crystal	space group	case	theory	remark	formation energy [eV]
spinel CdIn2Se4	-	neutral missing cadmium atom, pure-element reservoirs, 28-atom supercell	PET-OMat-S (machine-learned potential)	-	2.66
TaV5Rh2	P-4m2	neutral tantalum-on-rhodium antisite, pure-element reservoirs, 32-atom supercell	BEEF-vdW	doubtful: it includes the strain energy of another functional's geometry	1.63
MoCo5	R-3c	neutral cobalt-on-molybdenum antisite, Mo-rich environment, 36 atoms per supercell	GGA-PBEsol	-	-0.01
MgZn5S5Se	P3m1	neutral zinc-on-magnesium antisite, pure-element reservoirs, 48-atom supercell	PET-OMat-S (machine-learned potential)	-	1.17
La8RuIrPt2	P2/m	neutral Ru interstitial, 24-atom cell, from the pure elements	r2SCAN+SOC	doubtful: it includes the strain energy of another functional's geometry	-0.32
NbSe2ICl	P-1	neutral missing selenium atom (site 2 of 2), pure-element reservoirs, 30-atom supercell	r2SCAN+D3(BJ)	-	0.54
Cd3ZnSSe3	Pm	neutral S-on-Se antisite (site 3 of 3), 32-atom cell, from the pure elements	r2SCAN+D3(BJ)	-	-0.31
MoSi2C3	P63mc	neutral copper interstitial defect, pure-element reservoirs, 48-atom supercell	r²SCAN	-	3.38
K2NaSbO4	I-4	neutral missing antimony atom, pure-element reservoirs, 32-atom supercell	WC	doubtful: it includes the strain energy of another functional's geometry	9.82
Zr4SnS8	R-3m	neutral interstitial zirconium, pure-element reservoirs, 26-atom supercell	r2SCAN+SOC	doubtful: it includes the strain energy of another functional's geometry	-0.78
MgNi	P63/mmc	neutral magnesium-on-nickel antisite, Ni-rich environment, 36 atoms per supercell	LDA	doubtful: it includes the strain energy of another functional's geometry	0.79
TiRuGe	Pnma	neutral missing ruthenium atom, pure-element reservoirs, 24-atom supercell	PET-MAD-S 1.6 (machine-learned potential)	-	1.53
SrPd3CuB	P6/mmm	neutral missing copper atom, pure-element reservoirs, 36-atom supercell	HSE	doubtful: it includes the strain energy of another functional's geometry	0.91
ordered PdIn0.75Al0.25	R3	neutral nitrogen interstitial defect, pure-element reservoirs, 32-atom supercell	GGA-PBEsol	doubtful	2.23
AgNCO	Cmcm	neutral nitrogen-on-carbon antisite, pure-element reservoirs, 32-atom supercell	r2SCAN+D3(BJ)-ATM	-	1.37
Ba2Pd3As3	Immm	neutral Pd vacancy (site 2 of 4), 32-atom cell, from the pure elements	r²SCAN	-	0.90
ZrIn6	Fm-3m	neutral missing indium atom, In-rich environment, 28 atoms per supercell	r2SCAN+rVV10	-	0.14
CsLiCu2Br4	I222	neutral Cs interstitial, 32-atom cell, from the pure elements	r²SCAN	-	0.04
WMoAl2	P4mm	neutral W-on-Mo antisite, 32-atom cell, from the pure elements	MS0	doubtful: it includes the strain energy of another functional's geometry	0.27
TiWRu3Co3	P4mm	neutral titanium-on-cobalt antisite (next to 6 Co, 2 Ru, 2 Ti and 2 W), pure-element reservoirs, 32-atom supercell	GGA-PBEsol	-	0.06
Al2C	P63/mmc	neutral missing carbon atom, C-rich environment, 54 atoms per supercell	LDA	doubtful: it includes the strain energy of another functional's geometry	2.04
Zr6Al2P	P31m	neutral aluminum-on-phosphorus antisite, pure-element reservoirs, 54-atom supercell	PET-OMat-S (machine-learned potential)	-	2.84
ScPt5P	P4/mmm	neutral missing platinum atom (12-fold site), pure-element reservoirs, 28-atom supercell	GGA-PBEsol	-	1.81
Sc3InAl2N6	C2/m	neutral missing scandium atom (site 2 of 2), pure-element reservoirs, 36-atom supercell	PET-OMat-S+D3(BJ) (machine-learned potential)	-	9.07
MgHfAl2	P4/mmm	neutral magnesium-on-hafnium antisite, pure-element reservoirs, 32-atom supercell	r²SCAN	-	1.45
ordered TlBr0.6I0.4	C2/m	neutral missing thallium atom (next to 4 Br, 2 I and 1 Tl), pure-element reservoirs, 30-atom supercell	MACE-MPA-0 (machine-learned potential)	-	1.55
Ga2Al4N5P	P3m1	neutral phosphorus-on-aluminum antisite (site 4 of 4), pure-element reservoirs, 36-atom supercell	GGA-PBEsol	-	5.23
Sr2LaSbO6	P21/c	neutral missing strontium atom, pure-element reservoirs, 40-atom supercell	GGA-PBEsol	-	8.48
BaAlP2O8	P-3m1	neutral P vacancy, 36-atom cell, from the pure elements	mBEEF	doubtful: it includes the strain energy of another functional's geometry	14.76
RbBeF3	P212121	neutral missing fluorine atom (site 3 of 3), pure-element reservoirs, 40-atom supercell	GGA-PBEsol	-	6.72
Ti5Rh3	P63/mcm	neutral missing rhodium atom, Ti-rich environment, 32 atoms per supercell	LDA	doubtful: it includes the strain energy of another functional's geometry	1.91
La5AgS8	I-4	neutral S vacancy (site 2 of 2), 28-atom cell, from the pure elements	r2SCAN+SOC	-	3.55